Simulation summary

Ba3SrC6 (Pm)
functional: r2SCAN+rVV10
enthalpy of formation: -0.2 eV per atom

LiRuAlSi (F-43m)
functional: r2SCAN
crystal density: 5.32 g/cc
formation energy ΔEcp relative to the most competing phases: 143 meV atom⁻¹
cohesive energy Ec: 4.47 eV per atom
DOS at EF: 0.61 per eV per atom

Li2CuAl3Ge6N12 (#7)
functional: r2SCAN
enthalpy of formation: -0.7 eV per atom

BaBe2O3 (Cmcm)
functional: r2SCAN
volume per atom: 12 Å³/atom